Simulation summary

MoS2, doped with 10^18.5 cm⁻³ P and 10^16.6 cm⁻³ O, grown at 1100 °C with anion share 0.65 and 10^−4 bar of hydrogen, annealed at 600 °C was studied in our DFT code (r2SCAN) (remark: hydrogen from H2 or its compound with the anion, whichever gives it the lower chemical potential; in holes, at the solubility limit), where its log10 of the doping limit per cm³ equals 18.55.
rhombohedral K2Ni3S2 (#166) was studied in PBE, where its net magnetic moment equals 0.00 μB/atom.
Within VASP (LDA), ballistically displaced Zn in GaN subjected to +0.5% strain is found to have a least electron energy that displaces of 344 keV, an energy of the Frenkel pair of 8.19 eV, a barrier against return of 0.652 eV and a pair's relaxation volume of 12.3 Å³.
monoclinic InLu3Te5 (#6) was studied in r2SCAN+rVV10, where its net magnetic moment equals 0.00 μB/atom.
Within PBE, cubic antiperovskite Ca3OSn is found to have a formation energy of -1.62 eV/atom.
CsLaCdSe3 (Cmcm) was studied in r2SCAN+rVV10, where its formation energy equals -1.65 eV/atom.
A (001) slab of monoclinic Al4Hf3S12 (#12) was studied in r2SCAN+rVV10, where its surface energy equals 0.11 J/m2.
Pt on Sb on 3-plane ZnS on Si(110) was studied in our DFT code (LDA), where its electron barrier equals 1.24 eV, its log10 of the density of mid-gap states equals 13.18 per eV and cm² and its work of separation equals 0.759 J/m².
Within HSE06, PbCdCl6 (P312) is found to have a calculated band gap of 2.60 eV.
orthorhombic BePtSi (#62) was studied in r²SCAN, where its formation energy equals -0.36 eV/atom.
rhombohedral Bi2KNaO6 (#146) was studied in r²SCAN, where its net magnetic moment equals 0.00 μB/atom.
RbLiZnO2 (I-4m2) was studied in r²SCAN, where its density equals 4.51 g/cm³, its energy above competing phases equals -23 meV/atom and its cohesive energy equals 3.58 eV/atom.
tetragonal BaP2Pd2 (#123) was studied in r²SCAN, where its density equals 6.54 g/cm³, its energy above competing phases equals -9 meV/atom, its cohesive energy equals 4.31 eV/atom and its states at Fermi level equals 0.21 per eV per atom.
Within r²SCAN, monoclinic Re3Se6Tl2 (#15) is found to have a formation energy of -0.51 eV/atom.
Within r2SCAN+rVV10, a (100) slab of monoclinic CsHSeSi (#12) is found to have an ionization energy of 3.39 eV.
tetragonal Ir2Si2Tb (#139) was studied in r²SCAN, where its density equals 12.14 g/cm³, its energy above competing phases equals -95 meV/atom and its states at Fermi level equals 0.36 per eV per atom.